First-principles data

According to HSE06, Al on Sn's site in free-standing monolayer SnS (puckered) has a stable defect charge q (EF = midgap) of 1 e, a most positive stable charge state of 1 e and a lowest stable charge state of -1 e.
According to TASK on r2SCAN geometries, GaP (F-43m) at a substitutional B doping level of 7.7×10²⁰ cm⁻³ (Ga-site dopant fraction x = 3.12%) (periodic array of neutral dopants, at the undoped r2SCAN lattice, no spin-orbit coupling) (remark: not checked against measurements) has a height of the L valley above the bottom of the conduction band in the pure host of 0.232 eV, a dopant-induced change in the L-valley offset from the conduction band edge of -0.019 eV, a position of the Γ conduction-band minimum relative to Ec before doping of 0.797 eV and a change with doping in the energy of the zone-centre valley relative to the conduction band edge of -0.002 eV.
According to RPBE ΔSCF on r2SCAN+rVV10 geometries, a Cl atom (in Cl4W; bonded to W, and to Pt of the surface) of the adsorbed product of the step WCl5 → WCl4* + Cl* on clean (111) surface of platinum (coverage 0.94 per nm²) (remark: its lab check passed, but had no case like this; the program warned about the relaxation's electronic state; the product may have lower forms) has a Cl 2p3/2 core-level binding energy (CLBE, Fermi-level reference, aligned to one measured peak) of 197.88 eV.
According to transition-state theory on r2SCAN+rVV10, the reaction Si-Si + CH3OH → Si-OCH3 + H-Si of one molecule with one Si-Si bond in hydrogenated amorphous silicon, with 10% H (modelled as H12Si108) (at one 2.29 Å bond picked as typical, with the attacked Si bonded to 2 H and 2 Si, and the leaving Si to 4 Si at angles of 101°, 103° and 132° to the bond) (remark: not checked against measurements; a learned potential made the glass; other bonds change too; some cells of the glass have a lower form; may be several orders of magnitude too high; the highest of 2 saddles; the attacked bond doesn't fully break; a higher saddle may lie on the way; no tunnelling or back reaction) has a log10 of the reaction rate per bond in s⁻¹ at 25 °C, in equilibrium with the gas at 1 bar of -39.2.
According to HSE06 on r2SCAN geometries, zinc-blende SiC (3C, F-43m) with 3.12% O substitution on the C sublattice (1.5×10²¹ dopants/cm³) (periodic array of neutral dopants, at the undoped r2SCAN lattice, site symmetry 3m, no spin-orbit coupling) (remark: not checked against measurements; another form is close in energy, and other methods may prefer it) has a dopant-induced shift of the lowest CBM sublevel of -0.739 eV, a spectral weight (split conduction band edge, lowest level) of 29 %, a conduction band edge shift ΔEc on doping (second-lowest split level) of 0.068 eV and a Bloch spectral weight of the next-to-lowest level of the split CB edge of 66 %.
At the LAK on r2SCAN geometries level, an O atom (neighbours Ga at 1.90 Å (which has 5 O), Zn at 1.99 Å (5 O), In at 2.10 Å (6 O); 2.47 Å from the defect) at an O vacancy (charge 0; the missing O was bonded to 1 In and 2 Ga; nearest metals Ga at 1.5 Å, Ga at 1.7 Å, In at 2.7 Å, Ga at 3.3 Å and Zn at 3.6 Å) in amorphous In-Ga-Zn-O (In:Ga:Zn = 3:2:1) (remark: such values missed their lab check; a learned potential made the glass) shows a ¹⁷O NMR quadrupolar coupling parameter C_Q of 5.13 MHz and a ηQ of 0.07.
At the r2SCAN level, an In atom (with a share of the trapped electrons; neighbours O at 2.10, 2.15 and 2.28 Å; H at 1.95 Å; nearest metal In at 2.89 Å; 1.83 Å from the defect) at an O vacancy with one H 3.3 Å away (charge -1; as H on metal; the missing O was bonded to 3 In and 1 Zn; the metals nearest to the vacant site are In at 1.8 Å, In at 1.9 Å, In at 2.0 Å, In at 3.4 Å and In at 3.5 Å) in amorphous indium zinc oxide with an atomic In:Zn ratio of 2:1 (remark: not checked against measurements; a learned potential made the glass; metals trap two of the electrons, and in HSE06 such forms are almost never as stable as charge +1; without the cell's charged background, about 0.2 eV higher per unit of positive charge; with the core hole its sign may differ) shows an initial-state contribution to the In 1s binding energy shift from the average over In atoms in the defect-free film of 0.67 eV and an initial-state contribution to the In 1s binding energy shift, referenced to the same atom with no defect present of 0.69 eV.
According to HSE06 ΔSCF on r2SCAN+rVV10 geometries, a surface Ta atom (bonded to 5 O, and to N of the adsorbate; 3.7 Å below the adsorbate-free surface's top heavy atom) beside the adsorbed product of the step O-Ti(NMe2)3* + H2O → O-Ti(NMe2)2(OH)* + HNMe2 (earlier: Ti(NMe2)4 binds at O-H and loses NMe2 as HNMe2) on a-Ta₂O₅ functionalized with OH at 4.7 groups/nm² (coverage 0.79 per nm²) (remark: its lab check passed, but had no case like this; one small patch, and a learned potential made the glass; the surface is metastable, as it has a lower form; the product may have lower forms; less sure for a transition metal in a compound) has a Ta 4f7/2 CLS relative to the substrate component of -0.38 eV.